| Formula | Space group | Case | Functional | Result |
|---|---|---|---|---|
| Ca3MgSr2Ba6 | Imm2 | [100] axis strained uniaxially by -0.75% | GGA-PBEsol | min. optical phonon freq. at Γ (imag. as negative) 25.44 cm-1 |
| KSc2NbO6 | C2/m | - | r²SCAN | min. optical phonon freq. at Γ (imag. as negative) -115.8 cm-1; mean high-frequency relative permittivity 4.271; n∞ (orientational average) 2.067 |
| tin(II) oxide | Pmn21 | under biaxial strain of -1% in the (001) plane | r2SCAN+rVV10 | min. optical phonon freq. at Γ (imag. as negative) 102.4 cm-1 |
| Bi6Ca4O13 | Amm2 | at p = 10 GPa | HSE | min. optical phonon freq. at Γ (imag. as negative) 57.40 cm-1 |
| caesium lead bromide | Cmcm | under biaxial strain of +3.6% in the (010) plane | r²SCAN | min. optical phonon freq. at Γ (imag. as negative) 19.79 cm-1; mean high-frequency relative permittivity 3.833; n∞ (orientational average) 1.958 |
| AlHf2Si2 | Immm | under biaxial strain of +1.6% in the (010) plane | PET-MAD-S 1.6 (machine-learned potential) | min. optical phonon freq. at Γ (imag. as negative) 85.59 cm-1 |
| Zr2Hf2CN3 | Pmmm | - | PET-MAD-S 1.6 (machine-learned potential) | min. optical phonon freq. at Γ (imag. as negative) 95.35 cm-1 |
| Al4Ni3Ru | Im-3m | - | HSE | min. optical phonon freq. at Γ (imag. as negative) 128.0 cm-1 |